Simulation summary

trigonal CdGa$_2$HfO$_6$(11$\bar{2}$0) slab [P$\bar{3}$m1, trigonal], 6.8 Å thick
functional: r2SCAN+D3(BJ)-ATM
surface formation energy: 1.1 J m⁻²

tetragonal CdHg$_2$Te$_3$(100) slab [I$\bar{4}$m2, tetragonal], 4.6 Å thick
functional: HISS
remark: doubtful: it includes the strain energy of another functional's geometry
surface formation energy: 0.2 J m⁻²

TaRh2 [Pnma], (001) surface, 16.5 Å film
functional: r2SCAN+SOC
remark: doubtful: it includes the strain energy of another functional's geometry
surface formation energy: 2.4 J m⁻²

trigonal Nb$_3$VGa$_2$C$_2$(11$\bar{2}$0) slab [P3m1, trigonal], 6.1 Å thick
functional: r2SCAN
surface formation energy: 2.5 J m⁻²